Simulation summary

OH-terminated monoclinic HfO<sub>2</sub>(-111) (2.3 terminal and 2.3 bridging OH nm⁻²), HfCl4 adsorbed on a full inhibitor layer of (dimethylamino)trimethylsilane (bound by SiMe3(NMe2) + H* → SiC3H9* + C2H7N; 3.1 per nm²), 1.31 nm² surface unit cell by transition-state theory on HSE06-D3(BJ)//r²SCAN+rVV10 (remark: not checked against measurements; with estimated vibrations) => log10 of the rate coefficient for molecular desorption in s⁻¹ at 150 °C 12.4
bare TiN(100) slab, reaction C4H10O3P* + H2O → BuPO3H2 + OH* at a full inhibitor layer of butylphosphonic acid (bound by BuPO3H2 → PC4H10O3* + ½ H2; 5.6 per nm²), A = 1.78 nm², P = 10 Pa by transition-state theory on r²SCAN+rVV10 (remark: this method missed its lab check on layers' densities and losses; a higher saddle may lie on the way) => log10(k<sub>rev</sub>/s⁻¹) at 250 °C 9.1, log10 of the reactive sticking coefficient at 250 °C -18.3
Cl-terminated α-cristobalite SiO<sub>2</sub>(101) (4.9 Cl/nm²), reaction MoCl5 → MoCl4* + Cl* (opening one of the surface's Si-O bonds), A = 1.63 nm², P = 10 Pa by transition-state theory on r²SCAN+rVV10 (remark: this method missed its lab check on sticking probabilities; a lower path may exist; with estimated vibrations) => log10 of the first-order pre-exponential factor for reaction of the adsorbed species in s⁻¹ at 250 °C 11.7, common logarithm of the forward reaction rate coefficient (per second, from the adsorbed state) at 250 °C -19.1